1. the second transition state in the aqueous oxidation of the Si-Si bond of SiH(SiH3)2-SiH3 (a cluster model of silicon) by HO2⁻, no further explicit waters, etchant at 1 mol/L, multistep oxidation; at this point: Si-O forms, Si-Si breaks and O-O breaks: B3LYP-D4/C-PCM length of the Si–Si bond to the leaving group 2.499 angstrom, imaginary-mode frequency νi (magnitude) 334 cm^-1
2. (100)-(2×1) Si0.5Ge0.5 with one Cl on each dimer atom, etch step (*Ge)(*Si)SiCl2 + Cl2(g) → (*Ge)SiCl3 + *SiCl (Cl2 breaking the Si-Si back bond; once the site has reacted with 1 Cl2), periodic surface cell, 1.22 nm² in area: rev-vdW-DF2//r²SCAN+rVV10 (remark: not checked against measurements; includes the strain of a crowded layer; one random arrangement of the alloy) pre-reaction adsorption energy, negative for a bound state -0.18 eV, energy of reaction, separated reactants to product -2.49 eV
3. La_i in amorphous Ru37Ta37N26, relaxed from the largest voids, site-averaged: RPBE on r²SCAN geometries (remark: the same calculation in r2SCAN missed its lab check; a learned potential made the glass; other atoms move most in some hops; single hops understate the barrier to diffusion) migration barrier of the lowest-energy single hop, relative to its starting site 2.61 eV, solution energy at the easiest hop's saddle against bulk La 3.09 eV
4. GaN(0001) with every top Ga atom capped, three in four by OH and one in four by H2O, reaction O-H* + Ti(NMe2)4 → O-Ti(NMe2)3* + HNMe2 (first ligand exchange), slab model with a 1.05 nm² lateral cell: HSE06-D3(BJ)//r²SCAN+rVV10 (remark: r2SCAN+rVV10 missed its lab check on barriers; a higher saddle may lie on the way; includes a rearrangement after desorption; other bonds change too; the polar slab has an unscreened field; the saddle covers only a later part of the step; the saddle may be that of another motion) maximum uphill energy along the full pathway through desorption, from any state to any later one 0.05 eV
5. amorphous SiO2 with 4.1 OH per nm², band of the Si-O stretch of OH bonded to Si (mixed with the motion of the slab's own bonds; 4 modes per cell) at the reacting site after the step O-H* + SiMe3(NEt2) → O-SiMe2(NEt2)* + CH4, 1.5 nm² cell: r²SCAN+rVV10 (remark: such values missed their lab check in r2SCAN+rVV10; one small patch, and a learned potential made the glass; the product may have lower forms) intensity-weighted average harmonic wavenumber 961 cm^-1, harmonic vibrational frequency upon H-to-D isotopic substitution 913 cm^-1
6. w-AlN, complex of a Ge atom occupying an Al lattice site and a Mg atom occupying an Al lattice site, charge +1, spin 1/2, about Cs symmetry, nucleus: Al with 4 N at 1.89 Å, 2.86 Å from the atom with the most spin: HSE06 (remark: the isotropic part lacks core polarization) isotropic hyperfine parameter a for ²⁷Al 9.19 MHz, ²⁷Al dipolar hyperfine coupling b (A∥ = a_iso + 2b) 0.43 MHz
7. NiAl (Pm-3m), Ti-O pair (Ti on Al's site and O off-centre on a vacant Ni site), CsCl type structure, 108-site supercell, 4.50 Å apart, on lattice sites 4.75 Å apart, sharing no host neighbours, O beside 4 Al and 1 Ni: PBEsol on rescaled r²SCAN geometries (remark: not checked against measurements; may include binding to the vacancy beside O) E_bind (> 0 attractive, < 0 repulsive) 0.057 eV
8. monoclinic ZrO2, complex of an Al atom occupying a Zr lattice site and a Si atom occupying a Zr lattice site, charge -1, atom: Al with 6 O at 1.86 to 2.00 Å, part of the defect: r²SCAN ΔSCF (remark: such values missed their lab check, which had only other elements) Al 2p XPS chemical shift vs. Al on the Zr site (q = -1) -0.20 eV, initial-state term of ΔEB(Al 2p) (reference: Al on the Zr site, defect charge -1) -0.24 eV, final-state contribution to the Al 2p core-level shift relative to Al on the Zr site in charge state -1 0.04 eV
9. 4H-SiC, complex of a Ti atom occupying a Si lattice site and the N interstitial, 4H polytype, charge +2, spin 1/2, on the quasi-cubic site of Si, about Cs symmetry, nucleus: N with 1 C at 1.26 Å, 1 Si at 1.83 Å and 1 Ti at 2.15 Å, part of the defect and with the most spin: HSE06 a_iso(¹⁴N) 23.7 MHz, nitrogen-14 anisotropic hyperfine parameter (A∥ − a)/2 29.4 MHz, e²Qq/h (¹⁴N) 2.19 MHz, asymmetry parameter η 0.66, Voronoi spin population of the atom 0.522 electrons, s-projected spin magnetization within the atom's PAW sphere 0.015 electrons
10. bare Mo(110) surface, surface Mo atom (bonded to 10 Mo, and to I and Ti of the adsorbate; 0.1 Å above the adsorbate-free surface's top heavy atom; one of 2 alike) beside intact adsorbed TiI4, 0.89 nm⁻² coverage: r²SCAN on r²SCAN+rVV10 geometries (remark: partly dissociated, with a bond stretched by over 18%; at best metastable, as a reacted form is lower) Bader charge on Mo in the ground state 0.11 e, Bader charge of Mo with the core hole (hole charge included) -0.34 e
11. the gas-phase oxidative addition Ru(cymene) + Si2H6 → Ru(cymene)(SiH3)2, cymene: p-cymene: ωB97X-D3(BJ) interatomic distance of the second reactant's Si–Si bond involved in the reaction 2.33 angstrom, Mayer bond order (MBO) of the second reactant's reacting Si–Si bond 0.95, q(Si) (Hirshfeld, reacting atom of reactant 2) 0.2 e
12. baddeleyite-type HfO2, complex of a Sn atom occupying a Hf lattice site and an Y atom occupying a Hf lattice site, charge 0, spin 1/2, about C1 symmetry, nucleus: Y with 7 O at 2.15 to 2.39 Å, part of the defect, 4.5 Å from the atom with the most spin: DD-PBE0 on HSE06 geometries (remark: the isotropic part lacks core polarization) isotropic part of the ⁸⁹Y hyperfine tensor -10.9 MHz, anisotropic ⁸⁹Y hyperfine parameter b (A∥ = a + 2b) -2.65 MHz